Simulation summary

Formula, Symmetry, System, Theory, Remark, Result
mono-H-terminated Si(100)-(2×1) (one H bonded to each dimer atom), -, "etch step (*Si)SiCl3 + Cl(g) → *Si• + SiCl4(g) (Cl• breaking the last Si-Si back bond; once the site has reacted with 2 HCl), 1.18 nm² slab cell", HSE06-D3(BJ)//r2SCAN+rVV10, not checked against measurements; its electronic state is in doubt; without the halogen atom's spin-orbit coupling, "ΔE from separated reactants to adsorbed products, prior to desorption -2.47 eV"
amorphous InGaZnO4 (a-InGaZnO4), -, "O atom (bonded to 2 In, 1 Ga and 1 Zn; 3.87 Å from the defect) at an O vacancy holding one H (charge -1; as H on metal; the missing O was bonded to 2 Ga and 2 Zn; nearest metals Zn at 2.0 Å, Ga at 2.0 Å, Zn at 2.0 Å, Ga at 2.4 Å and Zn at 3.3 Å)", r2SCAN, "not checked against measurements; a learned potential made the glass; metals trap two of the electrons, and in HSE06 such forms are almost never as stable as charge +1; without the cell's charged background, about 0.2 eV higher per unit of positive charge; with the core hole its sign may differ", "initial-state oxygen 1s core-electron binding energy minus its mean value in the film without defects 0.14 eV; ΔEB(O 1s, initial state) with respect to the same site in the defect-free cell 0.03 eV"
WSi2, I4/mmm, "Fe on W's site at the stacking fault on (110), with a shift of 1/4[1-11]", r2SCAN, not checked against measurements, "ΔE_seg (site adjacent to the fault plane, nearest position, negative = segregation favored) 0.272 eV; segregation energy at the lowest-energy site near the fault (negative = bound) -0.139 eV"
borophosphosilicate glass with three B and two P to 14 Si (modelled as Si28B6P4O75), -, "reaction B-O + H2 → B-H + H-O of one molecule with one B-O bond, at one 1.35 Å bond picked as typical, with the attacked B bonded to 3 O, and the leaving O to 1 B and 1 Si at an angle of 142° to the bond", r2SCAN+rVV10, not checked against measurements; the glass is a bond-switching model, energy of the molecular precursor state relative to the gas-phase molecule plus the empty glass -0.10 eV
atomic F adsorbed on Al-terminated Al3Ti(110), -, -, optB88-vdW//rev-vdW-DF2, the same calculation in rev-vdW-DF2 missed its lab check, "adsorption energy, with more negative values meaning stronger binding -5.40 eV; E_form using HF gas and H2 gas as references -1.61 eV"
EtOH adsorbed on bare rutile SnO2(110), -, "coverage 0.78 per nm², intact", ωB97M-V//r2SCAN+rVV10, depends on the slab's thickness, Ead (negative values indicate attraction to the surface) -2.06 eV
adlayer of CoCp on Si-terminated CoSi2(111), -, slab cell with a surface area of 1.49 nm², rev-vdW-DF2, -, "WF at 0.7 per nm² 4.35 eV; adsorbate Bader charge, averaged over the adlayer, at 0.7 adsorbates/nm² 0.19 e; WF at 1.3 per nm² 3.83 eV; adsorbate Bader charge, averaged over the adlayer, at 1.3 adsorbates/nm² 0.12 e; WF at 2.0 per nm² 3.47 eV; adsorbate Bader charge, averaged over the adlayer, at 2.0 adsorbates/nm² 0.07 e"
wurtzite AlN with 16.7% Ca and 16.7% Hf on the cation sublattice, -, "fully relaxed, single Al32Ca8Hf8N48 SQS", r2SCAN, the same calculation in r2SCAN+rVV10 missed its lab check, "ε∞ perpendicular to c 4.92; ε∞,∥ 5.09"